First-principles data

- O23S7Sc4 in P1, #1: r2SCAN volumetric mass density 2.57 g cm⁻³, E_compound − E_competing phases 30 meV per atom, E_coh per atom 5.16 eV/atom